First-principles data

[r2SCAN ΔSCF on r2SCAN+rVV10 geometries] clean GaAs(110), surface Ga atom (bonded to 3 As, and to C of the adsorbate; 0.3 Å below the adsorbate-free surface's top heavy atom) beside intact adsorbed hexafluorobutadiene, θ = 0.74 nm⁻² (remark: its lab check passed, but had no case like this; its calibration, in a metal, may not carry over): BE(Ga 2p3/2) relative to E_vac of the surface prior to adsorption (single-line experimental calibration) = 1121.69 eV
[r2SCAN ΔSCF on r2SCAN+rVV10 geometries] clean In0.5Ga0.5As(110), surface Ga atom (bonded to 2 As, and to 2 F of the adsorbate; 0.2 Å below the adsorbate-free surface's top heavy atom) beside reacted ClF3 (split into Cl (on As and In), F (on Ga), F (on In) and F (on Ga and In)), θ = 0.69 nm⁻² (remark: its lab check passed, but had no case like this; the alloy is an ordered stand-in; its calibration, in a metal, may not carry over; other products may be lower): BE(Ga 2p3/2) relative to E_vac of the surface prior to adsorption (single-line experimental calibration) = 1121.84 eV